| formula | symmetry | system | theory | result |
|---|---|---|---|---|
| Bi4SnTe7 | P-3m1 | - | strained cells' levels (r2SCAN, without spin-orbit coupling) | deformation potential E_def of the valence band 5.1 eV |
| La3SbO7 | Cmcm | - | HSE06 hybrid DFT | calculated band gap 4.62 eV |
| KAlTe2 | I4/mcm, #140 | - | r2SCAN's bands fitted to HSE06's (with spin-orbit coupling) | E_CBM − E_VBM of the bands used (HSE06+SOC) 2.26 eV |
| CdBeS2 | I-42d | carriers: electrons | a model fitted to full electron-phonon transport (PBEsol, on bands fitted to HSE06's) | optimized power factor S²σ for electron doping (directional mean, model calibrated on full matrix elements) 4.2 μW/(cm K²) |